Crystal, System, Functional, Remark, Transition-state energy relative to the separated reactants [eV], "E_TS(inhibited) − E_TS(uninhibited), each at its best site [eV]"
bare Co(0001) surface, "reaction Ru(tmm)(CO)3 → Ru(tmm)(CO)2* + CO* (Ru(tmm)(CO)3 = tricarbonyl(trimethylenemethane)ruthenium) at a full inhibitor layer of ethanol (bound by EtOH → C2H5O* + ½ H2; 5.4 per nm²), slab cell with a surface area of 1.47 nm²", rev-vdW-DF2//r²SCAN+rVV10, "not checked against measurements; from a constrained structure, not a true saddle; the inhibitors move aside, over an unknown barrier; the top may be a constrained point on the way into the layer", 1.64, 4.04